Computed values

r2SCAN meta-GGA run on Ir2TaSi (Cmcm) finished: unscreened free-electron (Drude) plasma energy = 3.74 eV, minimum unscreened ħω_p over polarizations = 2.90 eV, ħω of the lowest plasmon = 23.51 eV, solar-weighted absorptance of an optically thick sample = 47 %, daylight transmittance of a 10 nm film = 16 %, width of the energy range where the principal components of Re ε differ in sign = 0.00 eV
r²SCAN+U run on SrAg3Co4O12 (Im-3) finished: unscreened free-electron (Drude) plasma energy = 2.90 eV, solar-weighted absorptance of an optically thick sample = 62 %, daylight transmittance of a 10 nm film = 40 %, average imaginary part of the interband relative permittivity (800–2500 nm) = 11
r2SCAN meta-GGA run on ScRh2Sb (P4/mmm) finished: unscreened free-electron (Drude) plasma energy = 5.34 eV, minimum unscreened ħω_p over polarizations = 3.87 eV, ħω of the lowest plasmon = 17.73 eV, solar-weighted absorptance of an optically thick sample = 44 %, daylight transmittance of a 10 nm film = 24 %, width of the energy range where the principal components of Re ε differ in sign = 0.00 eV
r2SCAN meta-GGA run on MnFeSb (F-43m) finished: unscreened free-electron (Drude) plasma energy = 4.09 eV, ħω of the lowest plasmon = 15.59 eV, solar-weighted absorptance of an optically thick sample = 54 %, daylight transmittance of a 10 nm film = 34 %, average imaginary part of the interband relative permittivity (800–2500 nm) = 13
r2SCAN meta-GGA run on Tm3Pt2Ga9 (Immm) finished: unscreened free-electron (Drude) plasma energy = 4.18 eV, minimum unscreened ħω_p over polarizations = 2.84 eV, ħω of the lowest plasmon = 14.99 eV, solar-weighted absorptance of an optically thick sample = 42 %, daylight transmittance of a 10 nm film = 18 %, width of the energy range where the principal components of Re ε differ in sign = 0.03 eV
r2SCAN meta-GGA run on Ti2RuIr (Fm-3m) finished: unscreened free-electron (Drude) plasma energy = 4.47 eV, ħω of the lowest plasmon = 11.58 eV, solar-weighted absorptance of an optically thick sample = 44 %, daylight transmittance of a 10 nm film = 16 %, average imaginary part of the interband relative permittivity (800–2500 nm) = 24
r2SCAN meta-GGA run on MoIr2Al8 (Immm) finished: unscreened free-electron (Drude) plasma energy = 2.79 eV, minimum unscreened ħω_p over polarizations = 1.36 eV, ħω of the lowest plasmon = 19.45 eV, solar-weighted absorptance of an optically thick sample = 55 %, daylight transmittance of a 10 nm film = 29 %, width of the energy range where the principal components of Re ε differ in sign = 0.21 eV
r2SCAN meta-GGA run on Heusler LiPd2Ge finished: unscreened free-electron (Drude) plasma energy = 7.23 eV, ħω of the lowest plasmon = 14.68 eV, negative of the ratio of the real to the imaginary part of the permittivity at 633 nm = 1.3, solar-weighted absorptance of an optically thick sample = 29 %, daylight transmittance of a 10 nm film = 56 %, average imaginary part of the interband relative permittivity (800–2500 nm) = 13
r2SCAN meta-GGA run on CaPdAu2 (P4/mmm) finished: unscreened free-electron (Drude) plasma energy = 5.36 eV, minimum unscreened ħω_p over polarizations = 4.15 eV, negative of the ratio of the real to the imaginary part of the permittivity at 633 nm = 0.90, solar-weighted absorptance of an optically thick sample = 35 %, daylight transmittance of a 10 nm film = 41 %, width of the energy range where the principal components of Re ε differ in sign = 0.00 eV
r2SCAN meta-GGA run on CaAg10Ga2 (Fmmm) finished: unscreened free-electron (Drude) plasma energy = 5.66 eV, minimum unscreened ħω_p over polarizations = 5.20 eV, ħω of the lowest plasmon = 7.19 eV, negative of the ratio of the real to the imaginary part of the permittivity at 633 nm = 1.8, solar-weighted absorptance of an optically thick sample = 20 %, daylight transmittance of a 10 nm film = 35 %
r2SCAN meta-GGA run on Ca8Mg2Al (Imm2) finished: unscreened free-electron (Drude) plasma energy = 2.40 eV, minimum unscreened ħω_p over polarizations = 2.15 eV, ħω of the lowest plasmon = 9.38 eV, negative of the ratio of the real to the imaginary part of the permittivity at 633 nm = 1.0, solar-weighted absorptance of an optically thick sample = 32 %, daylight transmittance of a 10 nm film = 47 %
r2SCAN meta-GGA run on Sc3Ru (Pnma) finished: unscreened free-electron (Drude) plasma energy = 1.76 eV, minimum unscreened ħω_p over polarizations = 1.59 eV, ħω of the lowest plasmon = 11.21 eV, solar-weighted absorptance of an optically thick sample = 44 %, daylight transmittance of a 10 nm film = 23 %, width of the energy range where the principal components of Re ε differ in sign = 0.00 eV
r2SCAN meta-GGA run on Mg2NiIn (P6_3/mmc) finished: unscreened free-electron (Drude) plasma energy = 5.43 eV, minimum unscreened ħω_p over polarizations = 3.98 eV, ħω of the lowest plasmon = 12.56 eV, negative of the ratio of the real to the imaginary part of the permittivity at 633 nm = 0.16, solar-weighted absorptance of an optically thick sample = 38 %, daylight transmittance of a 10 nm film = 23 %
r2SCAN meta-GGA run on PaPt2Al (P6_3/mmc) finished: unscreened free-electron (Drude) plasma energy = 3.55 eV, minimum unscreened ħω_p over polarizations = 3.30 eV, solar-weighted absorptance of an optically thick sample = 50 %, daylight transmittance of a 10 nm film = 32 %, average imaginary part of the interband relative permittivity (800–2500 nm) = 26
r2SCAN meta-GGA run on Sc4AgInAl2 (R-3m) finished: unscreened free-electron (Drude) plasma energy = 2.88 eV, ħω of the lowest plasmon = 13.04 eV, negative of the ratio of the real to the imaginary part of the permittivity at 633 nm = 0.04, solar-weighted absorptance of an optically thick sample = 47 %, daylight transmittance of a 10 nm film = 26 %, width of the energy range where the principal components of Re ε differ in sign = 0.00 eV
r2SCAN meta-GGA run on Sc5GeSe5 (C2/m) finished: unscreened free-electron (Drude) plasma energy = 2.82 eV, minimum unscreened ħω_p over polarizations = 2.57 eV, ħω of the lowest plasmon = 0.90 eV, extent of the optically clear region above the plasmon energy = 0.16 eV, solar-weighted absorptance of an optically thick sample = 66 %, daylight transmittance of a 10 nm film = 47 %